With HSE06 on r²SCAN geometries, we obtain for an O atom (neighbours Ga at 1.85 Å (which has 4 O), Zn at 1.89 Å (3 O), In at 2.27 Å (4 O); 3.57 Å from the defect) at an O vacancy holding one H (charge 0; as H on metal; the missing O was bonded to 2 In and 1 Ga; nearest metals Ga at 1.7 Å, In at 2.7 Å, Zn at 3.3 Å, Ga at 3.3 Å and In at 3.4 Å) in amorphous InGaZnO$_4$ with a low mass density of 4.75 g cm⁻³ (remark: not checked against measurements; a learned potential made the glass) a ¹⁷O isotropic hyperfine coupling constant of -68.9 MHz, a principal ¹⁷O HFCC (smallest in magnitude) of -57.3 MHz, an intermediate-magnitude principal component of the oxygen-17 hyperfine interaction of -57.7 MHz and a principal ¹⁷O HFCC (largest in magnitude) of -91.6 MHz.